Formula	Symmetry	Functional	Remark	ΔH_mix relative to HfZr3S8 (C222) and HfZr3Se8 (C222) [meV/atom]
HfZr3Se2S6	C2	DFT (PBE)	doubtful: it includes the strain energy of another functional's geometry	11.54